First-principles data

| Formula | System | Theory | Remark | Stable charge state q at EF = EV (amorphous InGaZnO4) [e] | Most stable charge state when EF lies at the CBM of a-InGaZnO4 [e] |
|---|---|---|---|---|---|
| an O vacancy with added S near the interface of amorphous SiO2 on amorphous InGaZnO4 (model 2) | 5.7 Å into the amorphous SiO2 from interface 1 | HISS | one site in one model; shallow levels aren't counted | 1 | 0.00 |
| near-interface O vacancy with added NH, for a-Al2O3 on a-InGaZnO4 | 0.7 Å into the amorphous InGaZnO4 from interface 2 | TASK | one site in one model; shallow levels aren't counted; the passivant doesn't stay bonded at the defect; includes a wider rearrangement of the stack | 2 | 0.00 |